Computed values

We ran r²SCAN on ScPOTeSe2 [P1] and found that its formation energy is -1.13 eV/atom.